First-principles data

When NaAuBaTeSe (space group P2) ([010] axis strained uniaxially by -2.4%) is calculated with M05-2X, the calculated smallest direct gap is 5.460 eV.